Task: estimate the PET-OMAD-S (machine-learned potential) result for Cs2LiInF6 (P-3m1) (under +2.25% shear between [11-20] and [0001]).
Answer: lowest optical phonon frequency at Γ (imaginary shown as negative) 37.99 cm-1